Computed values

[r²SCAN] open-framework silicon (Si24), (011) slab, Si termination above Si and Si: γ_surf = 1.41 J/m2; vs lab value: Si (Fd-3m): surface energy 1.24 J/m² (single crystal, solid-vapour)
[r²SCAN] lutetium oxyorthosilicate(100) surface (P2₁/c), O termination above LuO: γ_surf = 0.78 J/m2
[r²SCAN+U] Ag₂VF₆(101) surface (P4₂/mnm), Ag termination above F: γ_surf = 0.23 J/m2
[r²SCAN] LaFe₂Si₂(001) surface (I4/mmm), a half-occupied layer of La termination above Si: γ_surf = 1.42 J/m2
[r²SCAN] ZrMn₄Al₈(110) surface (I4/mmm), a half-occupied layer of Mn termination above 2 Al: γ_surf = 1.81 J/m2
[r²SCAN] rutile germania(110) surface (P4₂/mnm), O termination above Ge₂O₂: γ_surf = 1.19 J/m2
[r²SCAN] Y₆Mg₅Zn(100) surface (Cmmm), Y₆Mg₅Zn termination above Y₆Mg₅Zn: γ_surf = 1.03 J/m2
[r²SCAN+rVV10] C₁₆H₁₆I₂O₁₄Zn₂(101̄) surface (C2), O (out of HO) termination above O (out of HO), 2 H, C (out of COI), OI (out of COI), H (out of HO), H (out of HO) and CH: γ_surf = 0.30 J/m2
[r²SCAN] double perovskite calcium magnesium tungstate(010) surface, O termination above O: γ_surf = 1.26 J/m2
[r²SCAN+rVV10] SrPd₂Bi₂(100) surface (P2₁/m), Bi termination above SrPdBi: γ_surf = 0.76 J/m2
[r²SCAN] DyZn₁₂(110) surface (I4/mmm), a half-occupied layer of Zn termination above 2 Zn and 2 Zn: γ_surf = 1.32 J/m2
[r²SCAN] CaSiTeO6 (P312), (11-20) surface, ending in O over O and O: γ_surf = 1.46 J/m2
[r²SCAN] LaAl(100) surface (Cmcm), La termination above 2 Al: γ_surf = 1.06 J/m2
[r²SCAN] CrTaF₆(112) surface (I4/mmm), a half-occupied layer of F termination above F: γ_surf = 0.28 J/m2
[r²SCAN+U] lithium chromium pyrophosphate(001) surface (P2₁), O termination above PO and O: γ_surf = 1.08 J/m2
[r²SCAN] BaAlGeF(100) surface (P4/nmm), BaAlGeF termination above BaAlGeF: γ_surf = 0.70 J/m2
[r²SCAN] rubidium tetraperoxotantalate(101) surface (I4̄2m), a half-occupied layer of Rb termination above O: γ_surf = 0.32 J/m2
[r²SCAN+rVV10] BaCuSb(0001) surface (P6₃/mmc), a half-occupied layer of Ba termination above CuSb: γ_surf = 0.98 J/m2
[r²SCAN] TiPtSi(210) surface (Pnma), Si termination above Ti: γ_surf = 1.89 J/m2
[r²SCAN] Ti₃C₂N(101) surface (Immm), TiC termination above TiN: γ_surf = 2.55 J/m2
[r²SCAN+rVV10] Ag3NbSe2S2 (Cmm2), (010) surface, ending in half a plane of Ag over S: γ_surf = 0.55 J/m2
[r²SCAN] hcp yttrium(101̄1) surface (P6₃/mmc), Y termination above Y: γ_surf = 1.03 J/m2
[r²SCAN] wolframite-type magnesium tungstate(110) surface, O termination above O: γ_surf = 1.03 J/m2
[r²SCAN+rVV10] CsSmMnSe3 (Cmcm), (010) surface, ending in Cs over 2 Se: γ_surf = 0.43 J/m2